Calculated properties

InAgSe2O8 (C2/m) by DFT-PBEsol (remark: doubtful) -> mean electronic relative permittivity 4.012, long-wavelength refractive index (mean over directions) 2.003
SnSr4Te5 (I4/mmm), ε_[001] = +1.5%, uniaxial by DFT (r2SCAN) (remark: doubtful) -> mean electronic relative permittivity 9.054, long-wavelength refractive index (mean over directions) 3.009
Rb3InP2 (Ibam), on the lattice of K3InP2 by DFT (r2SCAN) (remark: doubtful) -> mean electronic relative permittivity 5.780, long-wavelength refractive index (mean over directions) 2.404
SnCaAs2 (I-42d) by r2SCAN+D3(BJ)-ATM (remark: doubtful) -> mean electronic relative permittivity 9.450, long-wavelength refractive index (mean over directions) 3.074
CsInBr3 (Imm2) by DFT (r2SCAN) -> mean electronic relative permittivity 2.821, long-wavelength refractive index (mean over directions) 1.680
Y4Se3OF4 (I4mm) by DFT-PBEsol -> mean electronic relative permittivity 5.764, long-wavelength refractive index (mean over directions) 2.401, birefringence (extraordinary less ordinary index) -0.328
ordered Zn2Ta0.5Nb0.5N3 (Cm) by DFT-PBEsol -> mean electronic relative permittivity 7.381, long-wavelength refractive index (mean over directions) 2.717
In2S3 (C2/m) by DFT-PBEsol (remark: doubtful) -> mean electronic relative permittivity 8.458, long-wavelength refractive index (mean over directions) 2.908; vs experiment: In2S3 (I41/amd): electronic permittivity 6.5; In2S3 (γ, P-3m1): refractive index 2.84 (300 K, Sb-doped)
Zn2Cd2Mg2Se3S3 (P1) by r2SCAN+D3(BJ) -> mean electronic relative permittivity 5.187, long-wavelength refractive index (mean over directions) 2.277
In2H2O2SeS (Pm) by r2SCAN+D4 -> mean electronic relative permittivity 4.675, long-wavelength refractive index (mean over directions) 2.162
ordered FrK2I2Br0.5Cl0.5 (Cm) by DFT (r2SCAN) -> mean electronic relative permittivity 2.665, long-wavelength refractive index (mean over directions) 1.632
Na2CsSbSeS3 (Cm) by DFT-PBEsol -> mean electronic relative permittivity 4.200, long-wavelength refractive index (mean over directions) 2.049